crystal, symmetry, functional, magnetic moment [μB/atom]
Na2CrMnAs2, "Pccm, No. 49", r²SCAN, 0.00
MgSiO3, "Pna2_1, No. 33", r²SCAN0, 0.00
Ti4PbBi, "I4mm, No. 107", r²SCAN, 0.25
Rb2CoMnSe4, "C2, No. 5", r²SCAN, 0.00